orthorhombic TaTi$_3$C$_2$Ge$_2$ (Pmm2), +1.6% uniaxial strain along [001] by r2SCAN meta-GGA => strain-induced change in total energy 2.699 meV atom⁻¹, uniaxial tensile stress (negative in compression) 3.940 GPa
tetragonal CoPt$_2$ (I4/mmm), -1% biaxial strain in the (001) plane by DFT (PBEsol) (remark: doubtful) => strain-induced change in total energy 3.683 meV atom⁻¹